| Formula | Symmetry | Case | Theory | Remark | Substitution energy [eV] |
|---|---|---|---|---|---|
| Cu3Ge (copper germanide) | P6_3/mmc, #194 | substitutional Li impurity at the Cu site (Li_Cu), 1 in 18 | DFT-PBEsol | - | -0.55 |
| NiCo2Ge2 | Pmma, #51 | substitutional In impurity at the Ge site (In_Ge) (9-fold site), 1 in 12 | r2SCAN+SOC | - | 0.82 |
| Mg3Pt3Zn2 | P6_3/mcm, #193 | substitutional Ga impurity at the Zn site (Ga_Zn), 1 in 8 | r2SCAN+SOC | doubtful: it includes the strain energy of another functional's geometry | -0.12 |
| NbMo5Pt2 | P-4m2, #115 | substitutional Pd impurity at the Pt site (Pd_Pt), 1 in 8 | TM | doubtful: it includes the strain energy of another functional's geometry | 0.78 |
| Hg2ZnSe3 | P3m1 | Cl substituting for Se (next to 4 Hg), 1 in 12 | DFT-r2SCAN | doubtful | -0.04 |
| HgAt2 | P4_2/nmc, #137 | substitutional Li impurity at the Hg site (Li_Hg), 1 in 8 | rVV10 | - | -1.20 |
| Mg2Rh | P-62m | Ag substituting for Mg (12-fold site), 1 in 18 | DFT (LDA) | doubtful: it includes the strain energy of another functional's geometry | 0.62 |
| Ca2SnO4 (calcium orthostannate) | Pbam, #55 | substitutional As impurity at the Sn site (As_Sn), 1 in 4 | vdW-DF3-opt2 | doubtful: it includes the strain energy of another functional's geometry | 2.58 |
| La3Au3Sb4 | I-43d, #220 | substitutional Bi impurity at the Sb site (Bi_Sb), 1 in 16 | vdW-DF | doubtful: it includes the strain energy of another functional's geometry | 0.32 |
| AgInS2 (AIS) | Pmn2_1, #31 | substitutional As impurity at the S site (As_S) (next to 1 Ag and 3 In), 1 in 16 | DFT (LDA) | doubtful: it includes the strain energy of another functional's geometry | 0.81 |
| La3IrPt2 | C2/m, #12 | substitutional Pd impurity at the Pt site (Pd_Pt) (site 2 of 2), 1 in 12 | rev-vdW-DF2 | doubtful: it includes the strain energy of another functional's geometry | 0.61 |
| Ni6In2N | Fm-3m | Ge substituting for In, 1 in 8 | SOGGA | - | -0.23 |